Simulation summary

| Formula | Space group | System | Method | Remark | Debye temperature (elastic) [K] |
|---|---|---|---|---|---|
| orthorhombic ordered CaSe0.25Te0.75 | Cmmm | - | DFT (PBEsol) | - | 266.6 |
| Y2HgAl | P4/mmm | on the lattice of Y2ZnAl | DFT (PBEsol) | - | 266.6 |
| tetragonal Ca4SbAsBr2 | I-4m2 | - | DFT (r2SCAN) | - | 250.2 |
| tetragonal AgGdOS | P4/nmm | - | DFT (PBEsol) | - | 293.0 |
| tetragonal ordered TiIn0.5Ga0.5 | P4/mmm | - | vdW-DF2 | - | 342.3 |
| monoclinic Zr5Al15La3O37 | Cc | - | DFT (PBEsol) | doubtful: the cell isn't fully relaxed | 563.2 |
| SrNiSO6 | P312 | - | DFT (r2SCAN) | - | 572.4 |
| rhombohedral ordered Cd0.75Zn0.25S0.25Te0.75 | R3m | - | DFT (PBEsol) | - | 183.6 |
| orthorhombic Ru2BC3 | Fmm2 | - | hybrid DFT (HSE06) | - | 715.7 |
| LaPtAl | C2/m | - | DFT (r2SCAN) | - | 229.2 |
| monoclinic Sc2MgSe2Te2 | C2 | - | hybrid DFT (HSE06) | - | 153.1 |
| Ta3Co | Cmcm | - | DFT (PBEsol) | - | 248.4 |
| VRhTe | F-43m | - | DFT (r2SCAN) | - | 243.0 |
| tetragonal InCuCo | I4mm | - | hybrid DFT (HSE06) | - | 318.5 |
| hexagonal NiVSb | P63/mmc | - | SevenNet-0 (machine-learned potential) | - | 248.3 |
| tetragonal AlB4N5 | I-4 | - | DFT (r2SCAN) | - | 1563 |